Simulation summary

## pristine GaAs(110) after adsorption of 2.2 HF/nm², surface unit cell of 1.35 nm²
r²SCAN+rVV10 results
remark: from a provisional projection
initial-state average ICOHP of the back bonds to Ga left unbroken, for surface As that gains 1 added H neighbours: -5.25 eV
average As-Ga back-bond ICOHP after surface modification (unbroken bonds, surface As with 1 added H): -4.92 eV

## initially adsorbate-free β-Ga₂O₃(010) surface in a rearranged configuration, carrying adsorbed H at 14.6/nm², surface unit cell of 1.37 nm²
r²SCAN+rVV10 results
remark: a rebuilt layer, which a real surface needn't reach; from a provisional projection
initial-state average ICOHP of the back bonds to Ga left unbroken, for surface O that gains 1 added H neighbours: -5.69 eV
average O-Ga back-bond ICOHP after surface modification (unbroken bonds, surface O with 1 added H): -5.02 eV